Simulation summary

At the r²SCAN+rVV10 level, the tetragonal Zr<sub>3</sub>GeO<sub>8</sub>(001)/cubic BaTe(100) interface shows a separation work of 0.721 J m⁻², a closest atomic contact across the interface of 2.82 Å and a dipole potential step across the interface of 0.770 eV.

At the r²SCAN+rVV10 level, the D022 NbGa<sub>3</sub>(001)/fcc Al(100) interface shows a separation work of 2.82 J m⁻², a closest atomic contact across the interface of 2.58 Å and a contact potential difference of -0.00234 eV.

According to HSE06 + spin-orbit coupling, the interface of AlAs with Al<sub>0.25</sub>Ga<sub>0.75</sub>As<sub>0.625</sub>Sb<sub>0.375</sub> on a (001) GaAs substrate has a conduction band discontinuity ΔE<sub>c</sub> (positive if higher in Al<sub>0.25</sub>Ga<sub>0.75</sub>As<sub>0.625</sub>Sb<sub>0.375</sub>) of 0.231 eV, a valence band discontinuity ΔE<sub>v</sub> (positive if higher in AlAs) of -1.02 eV, a calculated bandgap of AlAs of 1.97 eV and a calculated bandgap of Al<sub>0.25</sub>Ga<sub>0.75</sub>As<sub>0.625</sub>Sb<sub>0.375</sub> of 1.18 eV.

According to r²SCAN+rVV10 with HSE06 band edges, rhombohedral Ga<sub>7</sub>Te<sub>10</sub>(01-12) on top of tetragonal CuGaS<sub>2</sub>(110) has a valence band discontinuity ΔE<sub>v</sub> (positive if higher in Ga<sub>7</sub>Te<sub>10</sub>) of 0.264 eV and a conduction band discontinuity ΔE<sub>c</sub> (positive if higher in Ga<sub>7</sub>Te<sub>10</sub>) of -0.432 eV.

According to r²SCAN+rVV10, I4/mcm Ta2B(001) on Pnma LaYO3(100) has a closest atomic contact across the interface of 2.01 Å and a dipole potential step across the interface of 2.65 eV.

At the r²SCAN+rVV10 level, Pnnm Pd2B(110) on I41/amd ScVO4(100) (remark: this method failed a lab check: work of separation) shows a separation work of 0.771 J m⁻².

At the r²SCAN+rVV10 with HSE06 band edges level, trigonal SnSe<sub>2</sub>(0001) on top of fluorite ThO<sub>2</sub>(111) shows a valence band discontinuity ΔE<sub>v</sub> (positive if higher in SnSe<sub>2</sub>) of 0.205 eV and a conduction band discontinuity ΔE<sub>c</sub> (positive if higher in SnSe<sub>2</sub>) of -4.56 eV.

At the r2SCAN level, the (010) face of ScFe<sub>6</sub>Ga<sub>6</sub> (Immm, no. 71) shows a surface energy of 1.66 J m⁻².

At the r²SCAN+rVV10 level, Cu(001) on MoC(10−10) (tungsten carbide structure) shows an ideal work of separation (W<sub>sep</sub>) of 3.64 J m⁻², a work of adhesion (limited to the metal's work of cohesion) of 3.64 J m⁻², a Young–Dupré contact angle of 36.6 ° and an interfacial separation of 1.61 Å.

According to r²SCAN+rVV10, the hexagonal Pm(0001)/orthorhombic NiGe(001) interface has a separation work of 3.04 J m⁻², a closest atomic contact across the interface of 2.63 Å and a contact potential difference of -1.27 eV.

At the r²SCAN+rVV10 with HSE06 band edges level, a cubic Ba<sub>3</sub>SnO(111)/hexagonal BN(0001) Schottky contact (remark: this method failed a lab check: a barrier's change between two metals on one substrate) shows an n-type barrier height of 2.26 eV and a p-type barrier height of 3.26 eV.

According to r²SCAN+rVV10 with HSE06 band edges, orthorhombic InBr(110) on top of monoclinic ZrO<sub>2</sub>(11-1) has a valence band discontinuity ΔE<sub>v</sub> (positive if higher in InBr) of 3.00 eV and a conduction band discontinuity ΔE<sub>c</sub> (positive if higher in InBr) of -0.892 eV.

At the HSE06 level, K<sub>2</sub>Ca(SeO<sub>3</sub>)<sub>2</sub> (R-3m, no. 166) shows a calculated bandgap energy of 5.79 eV.

According to r²SCAN+rVV10 with HSE06 band edges, hexagonal BN(0001) on top of tetragonal Bi<sub>2</sub>O<sub>2</sub>Te(101), lattice match 3 has a valence band discontinuity ΔE<sub>v</sub> (positive if higher in BN) of -2.54 eV and a conduction band discontinuity ΔE<sub>c</sub> (positive if higher in BN) of 2.77 eV.

According to r2SCAN, NbGe (P2<sub>1</sub>3, no. 198) has a ρ<sub>calc</sub> of 8.12 g/cc, an energy above the lowest-energy combination of other phases of 69 meV per atom, a cohesive energy (E<sub>coh</sub>) of 5.54 eV atom⁻¹ and a D(E<sub>F</sub>) of 0.38 per eV per atom.

At the r²SCAN+rVV10 level, the cubic Fe<sub>3</sub>O<sub>4</sub>(111)/hexagonal Cd(0001) interface shows a separation work of 1.11 J m⁻², a closest atomic contact across the interface of 2.31 Å and a contact potential difference of 1.35 eV.

According to r²SCAN+rVV10, Pnma ZrPtGe(100) on I-42m Ag2ZnSnS4(110), fit 2 (remark: this method failed a lab check: work of separation) has a separation work of 3.08 J m⁻².

According to r²SCAN+rVV10, Pd(111) (Fm3̄m)/Ag₂BaSnSe₄(010) (I222) has a closest atomic contact across the interface of 2.38 Å and a dipole potential step across the interface of 0.233 eV.

According to r²SCAN+rVV10 with HSE06 band edges, rhombohedral CuInO<sub>2</sub>(11-20) on top of trigonal MgBe<sub>2</sub>N<sub>2</sub>(10-11) has a valence band discontinuity ΔE<sub>v</sub> (positive if higher in CuInO<sub>2</sub>) of -0.193 eV and a conduction band discontinuity ΔE<sub>c</sub> (positive if higher in CuInO<sub>2</sub>) of -3.93 eV.

At the r²SCAN+U level, NiGeTeO<sub>6</sub> (P312, no. 149) shows a bulk modulus B<sub>0</sub> of 160 GPa.

According to r²SCAN+rVV10, the TiSi<sub>2</sub>(021) (Cmcm)/A15 Nb<sub>3</sub>Te(110) interface has a separation work of 4.61 J m⁻², a closest atomic contact across the interface of 2.46 Å and a contact potential difference of 1.19 eV.

According to r²SCAN+rVV10, the trigonal Ti<sub>2</sub>O(01-11)/cubic CuCl(110) interface (remark: this method failed a lab check: work of separation) has a separation work of 2.27 J m⁻².

At the r²SCAN+rVV10 with HSE06 band edges level, orthorhombic ZnGeN<sub>2</sub>(010) on top of kesterite Cu<sub>2</sub>ZnSnS<sub>4</sub>(100), lattice match 2 shows a valence band discontinuity ΔE<sub>v</sub> (positive if higher in ZnGeN<sub>2</sub>) of -1.74 eV and a conduction band discontinuity ΔE<sub>c</sub> (positive if higher in ZnGeN<sub>2</sub>) of 0.191 eV.

At the r²SCAN+rVV10 level, the orthorhombic PtGe<sub>2</sub>(110)/rhombohedral Sb(0001) interface shows a separation work of 0.550 J m⁻², a closest atomic contact across the interface of 2.72 Å and a contact potential difference of 0.263 eV.